Calculated properties

compound  space group  system  theory  remark  result
Hf3Se2  I4/mmm  freestanding sheet, layer count 3  HSE03  doubtful  work function Φ 3.89 eV
GaAl3P3As  Amm2  neutral antisite P on the Al sublattice (next to 1 As and 3 P), 32-atom supercell  r²SCAN  -  average displacement of first-nearest-neighbor atoms away from the defect site 0.049 Å; maximum change in position of a host atom 0.147 Å
YAgSn  P63mc  (10-10) surface, 16.2 Å thick layer  SevenNet-0 (machine-learned potential)  -  surface energy per unit area 1.11 J/m^2
Co3Pd3HfGe4  Pm  -  HSE  -  DOS near EF (about ±0.4 eV) 0.364 states/eV per atom; mixing enthalpy with respect to P-6m2 Co6HfGe4 and P-6m2 Pd6HfGe4 73.61 meV atom⁻¹
TaNbC2  P-6m2  substitutional B impurity at the C site (next to 3 Nb and 2 Ta), 1 out of 16  DFT-LDA  doubtful: it includes the strain energy of another functional's geometry  substitution energy E_sub 0.56 eV
Hf3ZrC4  Pm-3m  neutral antisite Zr on the Hf sublattice, 64-atom supercell  HSE  doubtful: the k-mesh, or the interpolation on it, may be too coarse  DOS near EF (about ±0.4 eV) 0.085 states/eV per atom
Cs3IrF6  C2/m  -  HSEsol+SOC  -  theoretical minimum direct band gap 3.965 eV
MoCr2  Fd-3m  neutral antisite Mo on the Cr sublattice, 24-atom supercell  TM  -  DOS near EF (about ±0.4 eV) 1.259 states/eV per atom
CuInS2  Pna21  (010) surface, 11.6 Å thick layer  r2SCAN+D3(BJ)  -  surface energy per unit area 0.66 J/m^2
V2TiMoO8  Cmm2  (100) surface, 9.7 Å thick layer  r²SCAN  doubtful  spin polarization near EF 47.75 %
TbH2O2Cl  P21/m  (010) surface, 3.6 Å thick layer  HLE17  not the ground state; doubtful: the cells may differ in a second way, such as a distortion that only some of them made, so their differences needn't come from the stated change  EA 6.91 eV
Ti2Nb5Mo  I4/mmm  substitutional W impurity at the Nb site (14-fold site), 1 out of 20  r2SCAN+SOC  -  DOS near EF (about ±0.4 eV) 1.355 states/eV per atom
BaScAuS3  P21/m  neutral vacancy on the Au sublattice, 48-atom supercell  HSE  -  theoretical largest gap near EF 0.877 eV; theoretical energy separation between the highest filled and lowest empty states 0.000 eV
Sr3Al2P4  C2/c  substitutional Ge impurity at the P site (site 1 of 2), 1 out of 16  r²SCAN  -  total spin magnetic moment of the cell 1 μ_B; largest atomic spin magnetic moment 0.264 μ_B
CuMn2InSe4  I-42m  neutral antisite Cu on the Se sublattice, 32-atom supercell  r²SCAN  doubtful  total spin magnetic moment of the cell 0.333 μ_B; largest atomic spin magnetic moment 4.290 μ_B
Sb4SeTe5  R3m  substitutional As impurity at the Te site (site 2 of 5), As doping level: 20%  r2SCAN+D3(BJ)  -  length of lattice vector a 4.152 Å; lattice parameter c 59.04 Å; average distance from the impurity site to the 3 nearest atoms 2.763 Å; volumetric strain based on volume per atom -7.091 %
SrMgZnF6  P312  -  GGA-PBEsol  -  me* 0.54 m_0
Cs2V5O13  I4mm  neutral Cs vacancy, 40-atom cell  r²SCAN  -  theoretical largest gap near EF 1.893 eV; theoretical energy separation between the highest filled and lowest empty states 0.000 eV
YAu3Ga2  C2/m  (110) surface, 8.5 Å thick layer  HSE  -  DOS near EF (about ±0.2 eV) 0.358 states/eV per atom
Mg7Sb  Fm-3m  -  SOGGA  -  DOS near EF (about ±0.4 eV) 0.402 states/eV per atom
BaPdGa  P213  (110) surface, 9.6 Å thick layer  GGA-PBEsol  -  surface energy per unit area 0.70 J/m^2
Sr3CoPtO6  R-3c  substitutional Al impurity at the Pt site, 1 out of 4  r2SCAN+rVV10  -  total spin magnetic moment of the cell 13 μ_B; largest atomic spin magnetic moment 2.722 μ_B
Pd3Se8  R-3  Fe substituting for Pd, 1 in 9  HSE  -  DOS near EF (about ±0.4 eV) 0.392 states/eV per atom
Y2Au4ZnGa3  C222  Pd substituting for Au (site 2 of 3), 1 in 12  r²SCAN  -  DOS near EF (about ±0.4 eV) 0.444 states/eV per atom